{"compound": "Ga-for-Ti substitution at one site 4.2 Å below the TiN(100) surface", "method": "rev-vdW-DF2", "height h of Ga above the top atoms of the bare surface [angstrom]": -4.29, "off-centre displacement of the gallium atom [angstrom]": 0.05, "nearest-neighbor Ga–N distance [angstrom]": 2.08, "net Bader charge of Ga [e]": 1.61, "maximum relaxation distance of any host atom [angstrom]": 0.05}